Calculated properties

SiO2 (amorphous, Si-CH3 surface density 4.1/nm²), reaction C-H* + RuO4 → C-(RuO4·H)*, in-plane cell area 1.45 nm² / r2SCAN+rVV10 (remark: this method missed its lab check on barriers; a lower, reacted state exists; may include the release of crowding strain; one patch of a glass that a learned potential made; the slab may have a lower form) / activation energy from the adsorbed state 1.38 eV
H-covered Si(001)-2×1, reaction Si3H8(g) + H* → SiH3* + Si2H6(g) (exchange with a surface group; the molecule's Si atom gives one of its own H atoms to the leaving group, and takes the surface's) at a surface Si atom, 2.36 nm² cell / ωB97M-V//r2SCAN+rVV10 with a CCSD(T) cluster correction (remark: not checked against measurements) / activation barrier relative to the adsorbed state 2.02 eV / apparent barrier referenced to separated reactants 1.43 eV / reverse activation energy from the adsorbed products 2.07 eV / overall reaction barrier, maximum energy rise from any state to a subsequent state, including product desorption 2.02 eV